Computed values

gas-phase conversion of MoCl4 to MoBrCl3 via protonolysis by HBr with release of HCl / PW6B95-D3(BJ)//ωB97X-D3(BJ) (remark: the same calculation in ωB97M-V missed its lab check on activation energies) / TS enthalpy relative to isolated reactants (triplet surface, T = 298 K) 50.3 kJ/mol
amorphous GaZnO_x (Ga/Zn = 1/2), O atom (bonded to 1 Ga and 3 Zn; 2.97 Å from the defect) at an O vacancy (charge 0; the missing O was bonded to 1 Ga and 2 Zn; nearest metals Zn at 1.3 Å, Ga at 1.6 Å, Zn at 1.7 Å, Zn at 3.4 Å and Ga at 3.5 Å) / LAK on r²SCAN geometries (remark: such values missed their lab check; a learned potential made the glass) / NQCC C_Q for ¹⁷O -1.94 MHz
interstitial H in amorphous In2O3 (in cells of 150 atoms), charge: -1, H–In bonds: 1.85 Å and 1.94 Å, nearest O to H: 2.51 Å / DFT (r2SCAN) (remark: a learned potential made the glass; this method's wavenumbers just missed their lab check) / highest harmonic wavenumber of H 1454 1/cm / Bader charge on H -0.42 e
Pt(111) clean surface, reaction Co(C5H5)(CO)* → Co(C5H5)* + CO* (further dissociation; following CoCp(CO)2 → Co(C5H5)(CO)* + CO*; the grafted Co is bonded to three Pt of the surface), 1.07 nm² supercell / transition-state theory on r²SCAN+rVV10 (remark: not checked against measurements; its electronic state is in doubt) / common logarithm of the rate constant in s⁻¹ for going from the path's initial state over the barrier at 100 °C 9.3 / common logarithm of the rate constant in s⁻¹ for going from the path's initial state over the barrier at 200 °C 10.1 / common logarithm of the rate constant in s⁻¹ for going from the path's initial state over the barrier at 300 °C 10.6 / common logarithm of the rate constant in s⁻¹ for going from the path's initial state over the barrier at 400 °C 11.0
the reaction SiCl4* → SiCl3* + Cl* on Si-terminated Mo3Si(110) precovered with 8.9 C per nm², 1.35 nm² cell / harmonic transition-state theory on optB88-vdW//rev-vdW-DF2 (remark: the same calculation in rev-vdW-DF2 missed its lab check on clean surfaces' barriers; the surface itself rearranges; may include a further rebuilding of the surface; a lower path may have been missed) / log₁₀ of the forward rate constant k_f (s⁻¹) at 200 °C 6.8 / log₁₀ of the forward rate constant k_f (s⁻¹) at 300 °C 7.7 / log₁₀ of the forward rate constant k_f (s⁻¹) at 400 °C 8.4 / log10 of the reactive sticking coefficient at 300 °C, neglecting site blocking by the layer -3.4
interstitial oxygen in amorphous indium gallium zinc oxide (In:Ga:Zn = 1:3:6), averaged over sites / HSE06 + transition-state theory with r²SCAN prefactors (remark: a learned potential made the glass; not checked against measurements; it may sooner change its charge at most sites; a lower hop is often missed) / log10(rate/s⁻¹) of O-O bond migration to a new O pair, lowest barrier, q = 0, T = 100 °C -6.3 / log10(rate/s⁻¹) of O-O bond migration to a new O pair, lowest barrier, q = 0, T = 250 °C -0.8 / log10(rate/s⁻¹) of O-O bond migration to a new O pair, lowest barrier, q = 0, T = 400 °C 2.2
amorphous InGaO_x (In/Ga = 2/1), In atom (bonded to 7 O; to 6 O without the defect; 3.04 Å from the defect) at an O vacancy (charge +2; the missing O was bonded to 2 In and 1 Ga; nearest metals Ga at 2.0 Å, In at 2.3 Å, In at 2.5 Å, Ga at 2.7 Å and In at 3.0 Å) / DFT (r2SCAN) (remark: such values missed their lab check, which had only other elements; a learned potential made the glass) / ¹¹⁵In quadrupole coupling C_Q (eQV_zz/h) -213 MHz / electric-field-gradient (EFG) asymmetry η 0.27
heterobilayer of ZrSSe over GaSe, AbbA CbA stacked, with the ZrSSe layer's S, Zr and Se planes in that order going up, stacking order: bottom → top, anions: uppercase, in-plane lattices: strained to match / r²SCAN+rVV10 (remark: not checked against measurements) / stacking energy relative to AbbA BaC -11.69 meV per unit cell / vertical separation between the closest atomic planes of neighboring layers 3.124 Å / dipole potential step (upper vacuum relative to lower vacuum) -106.4 mV / interlayer shear frequency ω_S in the rigid-layer model 15.7 1/cm / layer-breathing phonon frequency with the layers treated as rigid 29.5 1/cm / net electron gain of the top layer from the bottom layer 0.99 ×10¹² cm⁻²
bare Si(100)-p(2×2) with buckled dimers, reaction Si(OEt)4 → Si(OEt)3* + OEt* (dissociative adsorption), cell area 1.18 nm² / r²SCAN+rVV10 / change in the supercell dipole moment along the outward surface normal from the pre-reaction surface to the TS 0.56 e Å / net charge on the reacting O atom from Hirshfeld population analysis of the transition state -0.14 e / change in the cell's outward dipole with the products adsorbed, from the surface before the step 0.80 e Å
Sr-doped rock-salt CaO (2 Sr replacing Ca in 16 formula units), one quasi-random cell, stress-free, space group Fmmm, pseudocubic axes a ≤ b ≤ c / DFT-LDA (remark: not checked against measurements) / cell parameter a 4.756 Å / cell length b 4.756 Å / lattice parameter c 4.756 Å / V_f.u. 26.89 Å³ / max(abs(α − 90°), abs(β − 90°), abs(γ − 90°)) 0.1 deg
diantimony tritelluride, recoil event initiated on the tellurium sublattice, tetradymite structure, site with 3 Sb neighbours, 140 atoms, T = 0 K, r2SCAN+rVV10 lattice, knock-on along [0.68 -1 0.32 0.05] at 28° to the closest bond direction, path passing 1.2 Å from the Te atom 4.1 Å ahead / r²SCAN molecular dynamics / peak kinetic energy of any non-PKA atom (20.6 eV recoil) 7.3 eV
amorphous mixed oxide of indium, gallium and zinc in the atomic proportions 1:4:1, O atom (bonded to 1 In and 2 Ga at 1.83 to 2.20 Å), defect-free, melt-quenched sample 3 / DFT (r2SCAN) (remark: such values missed their lab check; a learned potential made the glass) / NQCC C_Q for ¹⁷O 5.87 MHz / electric-field-gradient (EFG) asymmetry η 0.27
OH-terminated α-cristobalite SiO2(101), 4.9 single SiOH/nm², reaction O-TaCl4* + AlEt3 → O-TaEtCl3* + AlEt2Cl (ligand swap with a co-reactant; following O-H* + TaCl5 → O-TaCl4* + HCl; the grafted Ta is bonded to one O and one OH of the surface), 1.63 nm² supercell / HSE06-D3(BJ)//r²SCAN+rVV10 (remark: not checked against measurements; a lower path may exist) / E_a from the adsorbed state 0.36 eV / E_TS relative to separated reactants -1.04 eV / reverse activation energy from the adsorbed products 0.82 eV / overall kinetic barrier for reaction and desorption (largest cumulative climb between any state and a later one) 1.42 eV
Si2N2O in Cmc21, Ni on Si's site, charge -1, spin 3/2, about C1 symmetry / DD-PBE0 on HSE06 geometries / net unpaired spin on all nitrogen atoms combined 0.61 electrons / net unpaired spin on all nickel atoms combined 2.13 electrons / net unpaired spin on all oxygen atoms combined 0.20 electrons / net unpaired spin on all silicon atoms combined 0.07 electrons
the aqueous cleavage of the Ga-As bond of Ga(OH)2(H2O)-AsH2 (a cluster model of GaAs) by acid hydrolysis with H3O⁺, 1 further explicit water, etchant at 1 mol/L, hydrolysis / PBE0-D3(BJ)/SMD//B3LYP-D4 (remark: this method missed its lab check; includes the metal's uptake of water; the metal may hold too few waters; with so few waters the separated reactants lie too high, so the etchant seems too reactive) / free energy of the product complex with respect to the isolated reactants at 25 °C 4.3 kJ/mol
clean Cu(100) surface, N atom (bonded to 2 C and Si, and to Cu of the surface) of intact adsorbed SiMe3(NMe2), adsorbate coverage of 0.99 per nm² / r²SCAN on r²SCAN+rVV10 geometries (remark: the hole is probably overscreened in this small cell) / Bader charge on N in the core-hole state, including the charge of the hole -1.29 e / gain in QTAIM electron population of the adsorbate due to the core hole (exaggerates the charge transfer) 0.36